Computed values

According to HISS, near-interface O vacancy in SiO2/Ge(001) (0.5 Å into the amorphous SiO2 from interface 1, total charge 0, reaction: Si-Ge + H2 → Si-H + H-Ge) (remark: one path at one site in one model; an end point may not be fully relaxed; may include a change elsewhere in the stack; the path dips below its start; the reactants have a lower arrangement; not checked against measurements) has an initial-state energy relative to the isolated neutral site and gas-phase H2 of 0.95 eV.
At the binary-encounter-Bethe (BEB) theory on Hartree-Fock orbitals with an ωB97M-V threshold level, gaseous Si(nBu)Cl2 (name: butyldichlorosilicon) (remark: this method missed its lab check) shows a total electron ionization (EI) cross-section maximum of 19.4 Å².
At the HSE06-D3(BJ)//r2SCAN+rVV10 level, the reaction O-GeF3* + H2O → O-GeF2(OH)* + HF (co-reactant's ligand exchange; following O-H* + GeF4 → O-GeF3* + HF; the grafted Ge is bonded to one O of the surface) on SiO2(101) (α-cristobalite, 4.9 single silanols/nm²) (1.63 nm² supercell) (remark: not checked against measurements) shows an energy of adsorption of the unreacted species (exothermic taken as negative) of -0.68 eV, an E(separated products) − E(separated reactants) of -0.07 eV, a reaction energy ΔE from non-interacting reactants to adsorbed products, desorption not included of -0.72 eV and an E_des of the gas-phase product of 0.65 eV.
According to PBEsol on HSE06 geometries, a Mn_B center in boron nitride (BN) (F-43m) (charge +1, spin 1/2, about D2d symmetry, nucleus: Mn with 4 N at 1.75 Å, part of the defect and with the most spin) (remark: not a gapped ground state in this method) has a net spin within the atom's Voronoi cell of 0.934 electrons.